dimerized Si(100)-(2×1), θ(H) = 1 ML, one H on every dimer atom, reaction Si-H* + ZrCp(NMe2)3 → Si-Zr(C5H5)(NMe2)2* + HNMe2 (ligand exchange on a hydrogen-ended surface), A = 1.18 nm² per surface cell | r²SCAN+rVV10 (remark: not checked against measurements; a lower path may exist) | forward reaction barrier from the adsorbed state: 0.54 eV | transition state energy with respect to the isolated reactants: -0.13 eV | barrier for the back reaction of the adsorbed products: 0.51 eV | overall activation energy, largest rise from any state to a later one, with desorption included: 0.54 eV
clean GaN(10-10), with one Sc atom in the nearest like top site that isn't bonded to the site, reaction NH3(g) → NH2* + H* (dissociative adsorption; NH2 goes to the Ga atom and H to the N atom) at two bonded surface atoms (bare Ga and bare N), 1.32 nm² cell | RPBE//r²SCAN+rVV10 (remark: r2SCAN+rVV10 missed its lab check on barriers; the adsorbed state is at another site) | forward reaction barrier from the adsorbed state: 0.89 eV
native oxide of molybdenum, modeled as amorphous MoO3 with 4.1 OH per nm², reaction C6H6N* + H* → aniline at a full inhibitor layer of aniline (bound by aniline + OH* → C6H6N* + H2O; 2.7 per nm²), A = 1.46 nm² per cell | optB88-vdW//r²SCAN+rVV10 (remark: r2SCAN+rVV10 missed its lab check on layers' densities and losses; from a constrained structure, not a true saddle; one patch of a glass that a learned potential made) | activation barrier: 0.66 eV
hydroxyl-terminated α-Al2O3(0001), 15.3 bridging OH per nm², reaction O-AlMe2* + O3 → O-AlMe(OOOMe)* (oxidant's insertion; following O-H* + AlMe3 → O-AlMe2* + CH4; the grafted Al is bonded to one O and one OH of the surface), A = 1.37 nm² per surface cell | rev-vdW-DF2//r²SCAN+rVV10 (remark: not checked against measurements; a barrierless path may exist; a lower path may exist; a spin crossing wasn't calculated; its electronic state is in doubt; one determinant describes ozone poorly; the surface has already gained unpaired spins) | forward reaction barrier from the adsorbed state: 0.12 eV | overall activation energy, largest rise from any state to a later one: 0.19 eV
α-cristobalite SiO2(101) with 4.9 single silanols per nm², reaction O-SiPh(OMe)2* + H2O → O-Si(OH)(OMe)2* + C6H6 (co-reactant's ligand exchange; following O-H* + SiPh(OMe)3 → O-SiPh(OMe)2* + MeOH; the grafted Si is bonded to one O of the surface), 1.63 nm² cell | ωB97M-V//r²SCAN+rVV10 (remark: r2SCAN+rVV10 missed its lab check on barriers) | forward reaction barrier from the adsorbed state: 2.33 eV | transition state energy with respect to the isolated reactants: 1.61 eV | barrier for the back reaction of the adsorbed products: 2.81 eV
H-covered GaN(0001), reaction GaCl3(g) + H* → GaCl2* + HCl(g) (exchange with a surface group; the molecule's Cl atom bonds to the surface group's H atom, and the rest of the molecule stays on the surface) at a surface Ga atom, H on three top atoms in four, 1.05 nm² cell | r²SCAN+rVV10 (remark: not checked against measurements; a lower path may exist) | forward reaction barrier from the adsorbed state: 1.62 eV | transition state energy with respect to the isolated reactants: -0.06 eV | barrier for the back reaction of the adsorbed products: 1.18 eV
(0001)-oriented Ru with a (2×2) superstructure of hcp-bound O (one O per four surface Ru atoms), reaction Hf(NMe2)4 → C8H23HfN4* + H* (by C-H scission, on the surface's metal atoms; Hf(NMe2)4 = tetrakis(dimethylamido)hafnium), A = 1.01 nm² per cell | RPBE//r²SCAN+rVV10 (remark: r2SCAN+rVV10 missed its lab check on barriers; crowded by its periodic images) | transition-state energy relative to the adsorbed state: 0.82 eV | TS energy relative to separated reactants: 1.61 eV
Pt(111), with a quarter layer of O in fcc hollows (2×2), etch step HF(g) → F (on 1 Pt) + H (on 1 O) (HF splitting its H-F bond, starting over Pt and O), surface area of 1.07 nm² per cell | r²SCAN+rVV10 (remark: not checked against measurements; its electronic state is in doubt) | intrinsic barrier from the adsorbed state: 0.35 eV | TS energy relative to separated reactants: 0.03 eV | activation energy of the reverse reaction: 0.19 eV | overall energy barrier (largest energy rise from any state to any later state): 0.35 eV
hydroxyl-terminated β-Ga2O3(010), 5.8 terminal OH and 5.8 bridging OH per nm², reaction O-H* + Hf(NEtMe)4 → O-Hf(NEtMe)3* + HNEtMe (first ligand exchange), A = 1.37 nm² per surface cell | r²SCAN+rVV10 (remark: this method missed its lab check on barriers; a barrierless path may exist; a lower path may exist) | forward reaction barrier from the adsorbed state: 0.12 eV | transition state energy with respect to the isolated reactants: -1.64 eV | barrier for the back reaction of the adsorbed products: 0.83 eV | overall activation energy, largest rise from any state to a later one, with desorption included: 0.92 eV
hydrogen-covered Si0.5Ge0.5 (001) surface with 2×1 periodicity, apart from the reaction site, with in-plane lattice constrained to silicon (ε = −2.0%), reaction Si2H6(g) → SiH3* + SiH3* (dissociative adsorption) at the two atoms of one dimer (bare Ge and bare Ge), A = 2.36 nm² per surface cell | HSE06-D3(BJ)//r²SCAN+rVV10 (remark: r2SCAN+rVV10 missed its lab check on barriers; one random arrangement of the alloy) | forward reaction barrier from the adsorbed state: 0.38 eV | transition state energy with respect to the isolated reactants: -0.26 eV | activation energy of the reverse reaction: 2.08 eV | overall activation energy, largest rise from any state to a later one: 0.38 eV
bare (110) face of molybdenum, reaction aniline → NHPh* + H* (by N-H scission), A = 1.12 nm² per cell | RPBE//r²SCAN+rVV10 (remark: r2SCAN+rVV10 missed its lab check on barriers) | transition-state energy relative to the adsorbed state: 0.86 eV | TS energy relative to separated reactants: -0.42 eV
amorphous HfO2 film surface with an areal OH density of 6.7/nm², reaction C3H9Si* + H2O → C3H10OSi + H* at a full inhibitor layer of methoxytrimethylsilane (bound by SiMe3(OMe) + H* → SiC3H9* + CH4O; 2.5 per nm²), A = 1.19 nm² per cell | r²SCAN+rVV10 (remark: this method missed its lab check on layers' densities and losses; one patch of a glass that a learned potential made) | transition-state energy relative to the adsorbed state: 2.12 eV | TS energy relative to separated reactants: 1.11 eV | reaction energy from the separated reactants to the adsorbed products: -0.28 eV | ΔE, separated reactants → separated products: 0.43 eV | byproduct desorption energy, E_des: 0.71 eV
(110)-oriented germanium in which every top surface atom carries one H atom, etch step (*Ge)(*GeH)2GeH + HBr(g) → (*Ge)(*GeH)GeHBr + *GeH2 (HBr breaking the Ge-Ge chain bond), simulation cell of 1.36 nm² | r²SCAN+rVV10 (remark: this method missed its lab check on barriers) | ΔE‡ relative to the adsorbed reactants: 1.68 eV | barrier height relative to the separated reactants: 1.52 eV | reverse barrier height: 1.27 eV | overall activation energy (maximum energy increase from any state to any subsequent state): 1.68 eV
bare (111) face of copper, reaction iPrOH → OiPr* + H* (by O-H scission; iPrOH = isopropanol), A = 0.88 nm² per cell | RPBE//r²SCAN+rVV10 (remark: r2SCAN+rVV10 missed its lab check on barriers) | transition-state energy relative to the adsorbed state: 1.33 eV | TS energy relative to separated reactants: 1.56 eV
Si0.75Ge0.25(001) 2×1, H-covered, strained to Si, −1.0%, reaction Ge2H6(g) + H* → GeH3* + GeH4(g) (exchange with a surface group; the molecule's Ge atom gives one of its own H atoms to the leaving group, and takes the surface's) at a surface Si atom, A = 2.36 nm² per surface cell | ωB97M-V//r²SCAN+rVV10 (remark: not checked against measurements; one random arrangement of the alloy; the saddle covers only part of the step) | forward reaction barrier from the adsorbed state: 1.83 eV | transition state energy with respect to the isolated reactants: 1.33 eV | barrier for the back reaction of the adsorbed products: 1.70 eV | overall activation energy, largest rise from any state to a later one, with desorption included: 1.83 eV
TiN(111), with a full layer of O in the places of the next N, and H on one O in three, reaction O-H* + MoOCl4 → O-MoCl4(OH)*, 0.93 nm² cell | r²SCAN+rVV10 (remark: this method missed its lab check on barriers; includes a rearrangement of the surface) | transition-state energy relative to the adsorbed state: 0.32 eV